{"compound": "S2 Se1 Sn4 Te1", "space_group": "R3m", "method": "DFT (PBEsol)", "formation energy [eV/atom]": -0.40}